Computed values

r2SCAN+SOC predicts that ZrVC₂ (R-3m, #166) has a volume of 10.9 Å^3/atom.